When vacancy-mediated O self-diffusion in Ti<sub>3</sub>Pb<sub>2</sub>O<sub>8</sub> (C2/m) (ion charge: -2, path: the easiest that leads in all three directions) is calculated with r²SCAN+rVV10 on a learned potential's paths, the migration energy for three-dimensional diffusion is 2.21 eV.